## hydroxylated hexagonal La₂O₃(0001) with a surface OH concentration of 10.0 × 10¹⁴ cm⁻², surface O atom (bonded to 2 La, and to Si of the adsorbate; accepting an H bond from O; level with the adsorbate-free surface's top heavy atom) beside the adsorbed product of the step O-H* + SiH3(NiPr2) → O-SiH3* + HNiPr2, coverage 0.83 × 10¹⁴ cm⁻²
r²SCAN on r²SCAN+rVV10 geometries results
remark: one of several forms of this termination; the surface is metastable, as it has a lower form; the product may have lower forms
ground-state Bader charge of O: -1.56 e

## silicon, B_Si-Siᵢ pair, spin magnetic moments of 0 and 1 μB in charge states +1 and 0, respectively
DFT (r2SCAN) results
remark: one charge is never the lowest (negative U); from an extrapolated curve; such values missed their lab check
lattice relaxation energy in charge state 0, starting from the relaxed structure of charge state +1: 0.54 eV
Huang–Rhys factor in charge state 0, starting from the geometry of charge state +1: 26

## O adsorbed on Cu(111), least strongly bound atom of the O adlayer (9.9 nm⁻², 5 per cell), lowest-energy site, other adatoms remaining on the surface
rev-vdW-DF2 results
remark: the layer reconstructs the surface, and other reconstructions may be lower; metastable, as a structure with a displaced host atom lies over 1 eV lower
maximum displacement of a substrate atom due to all O atoms in the supercell: 1.51 Å
total host strain energy E_strain from all O atoms in the cell: 3.75 eV

## beta-gallium oxide, Ca_Ga-Si_Ga pair, charge 0, at a 6-fold site of Ga and a 4-fold site of Ga, C1 symmetry, local vibrational mode: the 2nd highest of 4
PBEsol at r²SCAN's lattice results
remark: its lab check passed, but had no case like this
ν_harm: 873 1/cm

## W(110), with half a layer of O in threefold hollows (2×1), Cl atom (bonded to 3 W of the surface) of the adsorbed product of the step HfCl4 → HfCl3* + Cl*, coverage 0.88 per nm²
r²SCAN ΔSCF on r²SCAN+rVV10 geometries results
remark: its lab check passed, but had no case like this; the product may have lower forms
EB(Cl 2p3/2) (EF = 0, calibrated to one experimental line): 199.18 eV

## F-covered GaN(0001) having three F atoms for each four uppermost Ga, at an adsorbed HF coverage of 7.6 nm⁻², 1.05 nm² supercell
r²SCAN+rVV10 results
remark: a rebuilt layer, which a real surface needn't reach; the polar slab has an unscreened field
shift of the vacuum level from the unmodified surface, relative to the potential deep in the slab: -0.33 eV

## (0001) surface of β-Si₃N₄ with 6.0 F/nm² and 6.0 NH/nm², C atom (bonded to 3 H and C; 2.6 Å above the adsorbate-free surface's top heavy atom; one of 2 alike) of intact adsorbed AlEt3, coverage 0.67 × 10¹⁴ cm⁻²
PBEsol ΔSCF on r²SCAN+rVV10 geometries results
remark: its lab check passed, but had no case like this; at best metastable, as a reacted form is lower
binding energy Eb of the carbon 1s level with respect to the vacuum level of the surface without adsorbates (calibrated to one measured line): 289.18 eV

## aluminum nitride, W_Al center, charge +2, spin 1/2, about Cs symmetry, nucleus: W with 4 N at 1.90 to 1.96 Å, part of the defect and with the most spin
hybrid DFT (HSE06) results
remark: transition-metal guests' couplings missed their lab check; much of the isotropic part may be the PAW potential's error; the PAW potential made test molecules' isotropic parts too large; the orbital term is left out, and may be large; the isotropic part lacks core polarization; in a test radical the isotropic part was over 25% off the all-electron value
¹⁸³W hyperfine tensor principal value of smallest magnitude: -77.6 MHz
¹⁸³W hyperfine tensor principal value of intermediate magnitude: -135 MHz
A(¹⁸³W) principal value (largest in magnitude): -183 MHz

## periodic bulk crystal of NiF₂ (P42/mnm), etch reaction NiF2(s) + 2 C2H6(g) → Ni(C2H5)2(g) + 2 HF(g)
r²SCAN+rVV10 results
overall reaction energy, normalised to the number of atoms removed: 5.37 eV

## Gd-doped polar orthorhombic ZrO₂ (Pca2₁) with Gd on 12.5% of cation sites and charge-compensating vacancies on 3.12% of O sites, (001) thin film, in-plane biaxial strain +2%, one Zr₂₈Gd₄O₆₂ quasirandom supercell, homogeneous ferroelectric switching with the path passing through the tetragonal polymorph
HSE06 on r²SCAN+rVV10 geometries results
remark: not checked against measurements; a more distorted form of the stress-free polar phase is lower; the tetragonal structure is distorted; the reversed state isn't stable
activation energy to reach the tetragonal phase: 5.5 meV per formula unit

## an NbOI2-type monolayer of TaOF2, relaxed from a polar start
HSE06 on r²SCAN+rVV10 geometries results
remark: not checked against measurements; it has no polar well; another form is lower than the polar one
VBM energy at S with the top-side vacuum level set to zero: -6.558 eV
conduction band minimum at Γ relative to the top vacuum level: -5.119 eV

## polar orthorhombic Hf₀.₅Zr₀.₅O₂(111) thin film (space group Pca2_1) with platinum (111) top and bottom electrodes shorted together, 6 cation planes thick, ordered alloy, fcc Pt strained to fit the film, abrupt single-domain model, polarization counted from cubic fluorite, with Al in place of all the outermost cations and 1/2 O removed for each outermost cation at its top interface
LDA on r²SCAN+rVV10 geometries results
remark: not checked against measurements; an electrode reconstructed
ΔΦBn (mean of top and bottom interfaces, up minus down polarization): 0.28 eV